Computed values

We ran PBEsol ΔSCF on r2SCAN+rVV10 geometries on a surface O atom (bonded to Hf, and to Hf of the adsorbate; accepting an H bond from O; level with the adsorbate-free surface's top heavy atom) beside the adsorbed product of the step O-Hf(NMe2)3* → O-HfH(NMe2)2* + MeN=CH2 (earlier: Hf(NMe2)4 binds at O-H and loses NMe2 as HNMe2) on hydroxylated monoclinic HfO2(-111), with 2.3 terminal OH and 2.3 bridging OH per nm² (coverage 0.76 per nm²) (remark: its lab check passed, but had no case like this; the product may have lower forms) and found that its O 1s XPS peak position on a binding-energy scale zeroed at the adsorbate-free surface's vacuum level and calibrated with one measured line is 535.27 eV and its ΔE_B(O 1s) relative to the substrate line is -0.08 eV.
When a surface O atom (bonded to Si, and to Sn of the adsorbate; 0.4 Å below the adsorbate-free surface's top heavy atom) beside the adsorbed product of the step O-Sn(NMe2)3* + NH3 → O-Sn(NH2)(NMe2)2* + HNMe2 (earlier: Sn(NMe2)4 binds at O-H and loses NMe2 as HNMe2) on α-cristobalite SiO2(101) slab with single (Q3) silanols at a coverage of 4.9 nm⁻² (coverage 0.61 per nm²) is calculated with PBEsol ΔSCF on r2SCAN+rVV10 geometries (remark: its lab check passed, but had no case like this; the product may have lower forms), the O 1s XPS peak position on a binding-energy scale zeroed at the adsorbate-free surface's vacuum level and calibrated with one measured line is 536.88 eV and the ΔE_B(O 1s) relative to the substrate line is -1.06 eV.
When an O atom (bonded to C, and to Al of the surface) of intact adsorbed acetic acid on a-Al2O3 (7.2 OH/nm²) (coverage 0.90 per nm²) is calculated with HSE06 ΔSCF on r2SCAN+rVV10 geometries (remark: one small patch, and a learned potential made the glass; the surface is metastable, as it has a lower form), the O 1s XPS peak position on a binding-energy scale zeroed at the adsorbate-free surface's vacuum level and calibrated with one measured line is 538.16 eV and the ΔE_B(O 1s) relative to the substrate line is 2.17 eV.
When a surface O atom (bonded to Ir, and to C of the adsorbate; 0.8 Å above the adsorbate-free surface's top heavy atom) beside intact adsorbed hexafluorobutadiene on (2×2)-O_fcc/Ir(111) at θ_O = 0.25 (coverage 0.98 per nm²) is calculated with r2SCAN ΔSCF on r2SCAN+rVV10 geometries (remark: its lab check passed, but had no case like this; at best metastable, as a reacted form is lower; a bond of the surface opens), the O 1s XPS peak position on a Fermi-referenced binding-energy scale calibrated with one measured line is 530.58 eV.
When a surface O atom (bonded to Zr, and to Zr of the adsorbate; 0.6 Å above the adsorbate-free surface's top heavy atom) beside the adsorbed product of the step (O)2Zr(NMe2)2* + H2O → (O)2Zr(NMe2)(OH)* + HNMe2 (earlier: Zr(NMe2)4 binds at O-H and loses NMe2 as HNMe2, then the grafted group loses NMe2 as HNMe2 to another O-H) on hydroxylated monoclinic ZrO2(-111) surface (4.5 bridging OH/nm²) (coverage 0.75 per nm²) is calculated with PBEsol ΔSCF on r2SCAN+rVV10 geometries (remark: its lab check passed, but had no case like this; the product may have lower forms), the O 1s XPS peak position on a binding-energy scale zeroed at the adsorbate-free surface's vacuum level and calibrated with one measured line is 534.01 eV and the ΔE_B(O 1s) relative to the substrate line is -0.82 eV.
We ran PBEsol ΔSCF on r2SCAN geometries on an O atom (bonded to 2 Si at 1.61 to 1.62 Å with an angle of 146°; 2.5 Å from the defect's centre; 3.5 Å into the amorphous SiO2 from the electrode's outer plane) at F on O's site (2.4 Å into the amorphous SiO2 from the electrode's outer plane) in a stack of Ru(0001)/a-SiO2/Ru(0001) (+1.1 O/nm²) (remark: atoms' shifts narrowly missed their lab check; one small model of the interface; the oxide's binding energies are probably too high) and found that its Fermi-level-referenced O 1s binding energy (calibrated with one measured line) is 532.75 eV.
We ran PBEsol ΔSCF on r2SCAN+rVV10 geometries on a surface O atom (bonded to Ga and In, and to In of the adsorbate; 0.8 Å below the adsorbate-free surface's top heavy atom) beside reacted (3-dimethylaminopropyl)dimethylindium (split into C6H15InN (on O) and CH3 (on In)) on InGaZnO4 (amorphous, bare surface) (coverage 0.86 per nm²) (remark: its lab check passed, but had no case like this; one small patch, and a learned potential made the glass; other products may be lower) and found that its O 1s XPS peak position on a binding-energy scale zeroed at the adsorbate-free surface's vacuum level and calibrated with one measured line is 536.11 eV and its ΔE_B(O 1s) relative to the substrate line is 0.03 eV.
When an O atom (in Cl2HMoO2; bonded to Mo, and to Si of the surface) of reacted MoO2Cl2 (turned into Cl2HMoO2 (with H from the slab, on Si)) on Si(110), with one H on each top Si atom (coverage 0.80 per nm²) is calculated with r2SCAN ΔSCF on r2SCAN+rVV10 geometries (remark: its lab check passed, but had no case like this; other products may be lower; less sure, as electrons probably drifted into a level that the hole pulls down), the O 1s XPS peak position on a binding-energy scale zeroed at the adsorbate-free surface's vacuum level and calibrated with one measured line is 536.12 eV.